Computed values

r2SCAN+rVV10 run on monoclinic CoP2(010) (No. 14), 8.3-Å-thick slab finished: work function = 5.31 eV
DFT-PBEsol run on BiSb3O4Br4, substitutional Si on the Sb site (site 2 of 2) in a sheet, substitution level 1/6 (remark: doubtful) finished: work function = 4.43 eV
PBE+D3(BJ) run on rhombohedral CuHFCl (No. 160), two-dimensional crystal, 3 ML (remark: doubtful) finished: work function = 9.47 eV
DFT-PBE run on WSe2, substitutional vanadium on the W site in a sheet, substitution level 1/12 finished: work function = 5.17 eV
PBE+D3 run on PbSi3C3Sn, neutral Sn on the Pb site in a sheet, cell size N_atoms = 32 (remark: doubtful) finished: work function = 4.07 eV
DFT-PBEsol run on cubic Li2Pt3B(001) (No. 212), 5.1-Å-thick slab finished: work function = 4.44 eV
DFT-PBE run on tetragonal TiNiSi(100) (No. 129), 7.2-Å-thick slab finished: work function = 4.25 eV
DFT-r2SCAN run on ThNi, (100) film, about 14 Å thick, with La for the outermost Th finished: work function = 2.26 eV